{"compound": "La6PAs5", "space_group": "C2/m", "system": "+3% shear strain between [001] and [010]", "method": "r²SCAN", "electronic density of states near the Fermi level (within about 0.4 eV) [states/eV per atom]": 0.087, "ΔE vs. the undeformed cell [meV/atom]": 3.705, "shear stress τ [GPa]": 1.339}
{"compound": "monoclinic C6H5N3OS", "space_group": "P21, no. 4", "method": "MGGAC", "theoretical band gap Eg [eV]": 3.00}
{"compound": "Ti2Co8NiGa", "space_group": "P3m1", "method": "MACE-MPA-0 (machine-learned potential)", "atomic volume [A^3/atom]": 12.2}
{"compound": "calcite-type indium borate", "system": "+2% uniaxial strain along [1-100]", "method": "LDA", "directional harmonic mean hole mass ⟨1/mh*⟩⁻¹ [m0]": 1.479, "ΔE vs. the undeformed cell [meV/atom]": 2.873, "uniaxial normal stress (compression negative) [GPa]": 4.480}
{"compound": "trigonal Fe9Al3O2", "space_group": "P-3m1, no. 164", "method": "BEEF-vdW", "electronic density of states near the Fermi level (within about 0.4 eV) [states/eV per atom]": 0.968, "spin polarization around the Fermi energy [%]": -42.65, "maximum site-projected spin moment [μ_B]": 2.125}
{"compound": "Sr2ScO3F", "space_group": "P4/nmm", "method": "LAK", "remark": "doubtful: it includes the strain energy of another functional's geometry", "ΔEf [eV/atom]": -3.61}
{"compound": "W2Mo5Co", "space_group": "Pmmm", "method": "r²SCAN", "electronic density of states near the Fermi level (within about 0.2 eV) [states/eV per atom]": 0.575, "spin polarization around the Fermi energy [%]": 11.81, "maximum site-projected spin moment [μ_B]": 1.818}
{"compound": "GaB4As3PSb", "space_group": "P1", "method": "HSE06", "remark": "doubtful", "effective mass of electrons [m0]": 0.29}
{"compound": "TiNbW2C3", "space_group": "Cm", "method": "GGA-PBEsol", "atomic volume [A^3/atom]": 11.4}
{"compound": "orthorhombic V3PtB4", "space_group": "Pmmm, no. 47", "system": "-1.5% biaxial strain in the (001) plane", "method": "r²SCAN", "cell length a [Å]": 2.931, "b-axis length [Å]": 3.062, "unit cell dimension c [Å]": 8.267, "calculated density [g/cc]": 8.755, "mean NN distance [Å]": 1.990, "shortest bond length from Pt to its first coordination sphere [Å]": 2.332}
{"compound": "tetragonal TiRh4Zn2Ge", "space_group": "I4mm, no. 107", "method": "SevenNet-l3i5 (machine-learned potential)", "bulk modulus K [GPa]": 192}
{"compound": "monoclinic La2YIn3S6", "space_group": "C2/m, no. 12", "method": "GGA-PBEsol", "directional harmonic mean hole mass ⟨1/mh*⟩⁻¹ [m0]": 0.324}
{"compound": "monoclinic Hf2S3", "space_group": "C2/m, no. 12", "method": "WC", "atomic volume [A^3/atom]": 19.2}
{"compound": "orthorhombic MgY3Rh3Zn2", "space_group": "Amm2, no. 38", "method": "r²SCAN", "electronic density of states near the Fermi level (within about 0.2 eV) [states/eV per atom]": 0.501}
{"compound": "tetragonal Ba2TeSe2", "space_group": "I4/mmm, no. 139", "method": "PBE0", "strong-absorption edge at α = 10 × 10⁴ cm⁻¹ [eV]": 3.338, "reflectance at 589 nm [%]": 20.39, "589 nm refractive index": 2.647, "k at 589 nm": 0.000, "193 nm refractive index": 1.933, "k at 193 nm": 1.392}
{"compound": "Ba2Ag2Te2Se", "space_group": "C2/m", "method": "PBEsol+D3", "remark": "doubtful: it includes the strain energy of another functional's geometry", "ΔEf [eV/atom]": -1.01}